First-principles data

## ordered In0.5Ga0.5S (space group R3m, No. 160)
PBE+D3(BJ) results
remark: without LO-TO splitting
highest phonon wavenumber at q = 0 (without LO–TO splitting): 323 1/cm

## PtHgIn (space group R3m)
PET-MAD-S 1.6 (machine-learned potential) results
remark: doubtful
total energy with respect to the P3m1 configuration with 67% unlike-atom pairs: -4.626 meV per atom

## ScPbSe2I (space group I-4m2, No. 119)
AM05 results
conduction-band effective mass: 0.25 m0

## Sn2S2SeTe (space group P3m1), -2% biaxial strain in the (0001) plane
PBE+D3(BJ) results
unit-cell edge length a: 3.715 Å
length of lattice vector c: 12.36 Å
density: 5.712 g cm⁻³
mean NN distance: 2.686 Å
shortest S–X distance (X in the first shell): 2.598 Å
longest S–X distance (X = first-shell neighbor): 2.606 Å

## Cu5AgSn2 intermetallic (space group Pmm2, No. 25)
MACE-MPA-0 (machine-learned potential) results
shear modulus (VRH average): 28.24 GPa
isotropic Young's modulus in the Voigt–Reuss–Hill (VRH) scheme: 77.02 GPa

## ordered LiCl0.5I0.5 (space group P4mm, No. 99)
PBEsol0 results
theoretical smallest direct gap: 6.380 eV

## niobium titanium oxide Nb3TiO8 (space group Cmmm, No. 65)
DFT (PBEsol) results
DOS near EF (about ±0.4 eV): 0.532 states/eV per atom

## GeSi2N4 (space group P2_1/m, No. 11), -3% biaxial strain parallel to (001), zero out-of-plane strain
DFT (PBEsol) results
remark: doubtful
E_strain: 36.70 meV per atom